- Au2BaB2 [No. 139]: HSE06 calculated band gap 0.00 eV
- HgGeS [No. 156], +2.4% (0001) biaxial strain, out-of-plane dimension fixed: BEEF-vdW calculated band gap 1.52 eV
- RuK2Br6 [No. 225]: PBEsol (remark: without LO-TO splitting) highest zone-center phonon frequency 247 cm-1
- Si2CGe [No. 122], -2.25% (001) biaxial strain, out-of-plane dimension fixed: r²SCAN mean distance to the nearest neighbour 2.018 Å, shortest distance from Ge to its first shell of neighbours 2.317 Å, longest distance from Ge to its first shell of neighbours 2.317 Å
- AuScMg2 [No. 216]: MACE-MPA-0 (machine-learned potential) lowest optical phonon at the zone centre (negative if imaginary) 81.58 cm⁻¹
- La3CuGeSe7 [P63]: r²SCAN highest zone-centre vibration of the computed cell 297.7 cm⁻¹
- GaInAg2O4 [No. 166], superlattice period 1 + 1: r2SCAN+D3(BJ) mean electron effective mass 0.32 m_e
- Pt2Zr2S2Te5Se [No. 8]: BEEF-vdW formation energy -0.64 eV/atom
- AuTiB [No. 164]: PBEsol+DMFT largest lasting moment of a d shell in the paramagnet 0.086 μB, largest instantaneous moment of a d shell 1.580 μB, mass enhancement of the quasiparticles 1.110
- YAg2Zn2 [I4/mmm], -2.4% biaxial strain in the (110) plane: PBEsol lowest optical phonon at the zone centre (negative if imaginary) 95.80 cm⁻¹
- NbWSSe3 [P3m1]: LDA density of states within about 0.2 eV of the Fermi level 0.464 states/eV per atom
- Ga7P3As3Sb [R3m], +1.2% uniaxial strain along [0001]: MACE-MPA-0 (machine-learned potential) (remark: without LO-TO splitting) highest zone-center phonon frequency 349 cm-1
- ZnHg3Se2Te2 [No. 25]: PBEsol volume 29.8 Å³/atom
- ZrNbAl4 [F-43m], -0.5% biaxial strain in the (001) plane: HSE06 (remark: without LO-TO splitting) highest zone-center phonon frequency 523 cm-1
- ZnHgSeTe [No. 156]: PET-OMat-S (machine-learned potential) (remark: without LO-TO splitting) highest zone-center phonon frequency 206 cm-1
- ZnHfZr [No. 107], in the ZrTiZn lattice: PBEsol density of states within about 0.2 eV of the Fermi level 0.943 states/eV per atom, mean Fermi velocity 3.608 10⁵ m/s
- 2H delafossite GaCuO2: PBEsol formation energy -1.41 eV/atom
- VNi2AgS4 [No. 111]: OFR2 (remark: doubtful: it includes the strain energy of another functional's geometry) formation energy -0.61 eV/atom
- Ag2MgSiS4 [No. 82]: PBEsol formation energy -0.67 eV/atom
- CuPdScMg [No. 216]: BEEF-vdW formation energy -0.51 eV/atom
- Sr4ZnTl [P4/mmm]: SG4 volume 37.6 Å³/atom
- Cs2TeBr6 [No. 139]: PBEsol lowest optical phonon at the zone centre (negative if imaginary) 28.62 cm⁻¹
- Pt3W [No. 221]: r²SCAN (remark: without LO-TO splitting) highest zone-center phonon frequency 158 cm-1
- Zn3CdTe4 [No. 160]: LDA calculated band gap 0.96 eV
- Al3Ag [No. 11]: HSE06 (remark: doubtful: it includes the strain energy of another functional's geometry) formation energy 0.00 eV/atom
- Na5CsH4F2 [No. 65]: r²SCAN density 2.306 g/cm³, mean distance to the nearest neighbour 2.348 Å, lattice constant a 5.361 Å, lattice constant b 14.70 Å, lattice constant c 5.299 Å, mean distance from Cs to its 6 nearest neighbours 2.707 Å
- PbCaSeO6 [No. 149]: r²SCAN lowest optical phonon at the zone centre (negative if imaginary) 74.20 cm⁻¹, mean electronic relative permittivity 3.950, long-wavelength refractive index (mean over directions) 1.987, birefringence (extraordinary less ordinary index) -0.311
- Al4PBiSb2 [No. 115]: HSE06 formation energy -0.27 eV/atom
- SnIrV [No. 216]: PET-OMat-S (machine-learned potential) bulk modulus 147 GPa
- CuKH2 [No. 12]: vdW-DF-cx lowest optical phonon at the zone centre (negative if imaginary) 69.33 cm⁻¹
- AuKF6 [No. 148], in the RbAuF6 lattice: BEEF-vdW calculated band gap 2.02 eV
- GaIn2Sc3N6 [No. 164]: r2SCAN+rVV10 volume 11.4 Å³/atom